formula	symmetry	system	functional	remark	result
Pt1 S6 Zr2	#164	vanadium-on-Pt substitution, 1/4 substitution	HSE06+D3(BJ)	doubtful: it includes the strain energy of another functional's geometry	ΔE_sub -0.6 eV
ordered Mg0.375Cd0.5Zn0.125O	#25	-	MACE-MPA-0 (machine-learned potential)	-	E_f -1.8 eV atom⁻¹
Ir4 Sc1 Ti2 V2 Y1	#21	-	HSE06	-	E_f -0.8 eV atom⁻¹
CaPd2Au4	I4/mmm	(101) surface, 12.7 Å film	r2SCAN	-	surface energy σ 1.2 J/m2
Al1 Ni4(001) surface	#87	3.5-Å-thick slab	HSE06	-	electronic DOS in a window of about ±0.2 eV centered on the Fermi energy 0.684 states/eV per atom
Cu2 Ga2 La1 Mg1	#12	neutral La on the Cu site, 24-atom simulation cell, with respect to the elemental phases	PBEsol	doubtful: it relaxed to a cell whose proportions differ from the given one's by over 8%	defect formation enthalpy ΔHf 1.3 eV
RhPtPd2Ga2	-	(110) film, about 7 Å thick (on the ordered crystal's own axes)	PBEsol	-	unit-cell parameter a 5.453 Å; cell parameter along the b axis 8.711 Å; average distance from each atom to its closest neighbor 2.469 Å; z_max − z_min of the atomic positions 5.943 Å
Br1 F2 Rb1(11-20) surface	#166	9.1-Å-thick slab	HSE12s	-	computed band gap 5.0 eV
As1 La2 Te1	#166	-	HSE06	-	electronic DOS in a window of about ±0.2 eV centered on the Fermi energy 0.363 states/eV per atom; average band velocity magnitude at EF 6.610 10⁵ m/s
MgAu6	P4/mmm	neutral Mg vacancy, 28-atom cell, Mg-rich	r2SCAN	-	defect formation enthalpy ΔHf 1.9 eV
Hf2 S1 Se5 Ta1	-	two-dimensional structure	LDA	doubtful	electronic DOS in a window of about ±0.4 eV centered on the Fermi energy 0.397 states/eV per atom
K2NaTlI4	P2/m	neutral O interstitial, 32-atom cell, from the pure elements	MACE-MPA-0 (machine-learned potential)	-	defect formation enthalpy ΔHf 0.0 eV
GaAlN2	Cm	(010) surface, 6.3 Å film	HSE06@PBE	-	computed band gap 3.6 eV
ivsite (Na3HS2O8)	-	N-on-O substitution (site 2 of 8), 1/32 substitution	r2SCAN	-	total magnetic moment per cell 1 Bohr magnetons; highest spin moment of any atom 0.298 Bohr magnetons
lithium niobate-type magnesium titanate	-	Au-on-Ti substitution, 1/8 substitution	WC	-	total magnetic moment per cell 1 Bohr magnetons; highest spin moment of any atom 0.350 Bohr magnetons
scheelite-type yttrium orthovanadate	-	In-on-Y substitution, 1/4 substitution	r2SCAN	-	ΔE_sub 6.4 eV